First-principles data

ωB97X-D3(BJ) run on gaseous Nb(iPr)F4⁺, doublet, cation of: tetrafluoro(isopropyl)niobium finished: Hirshfeld partial charge on niobium = 1.26 e, net Hirshfeld charge on the isopropyl fragment = 0.34 e, Hirshfeld (stockholder) charge of each F atom = -0.15 e, integrated spin density on the Nb atom (Hirshfeld partitioning) = 0.17, Hirshfeld spin population on the CH(CH3)2 ligand = 0.77, Hirshfeld spin on each F = 0.01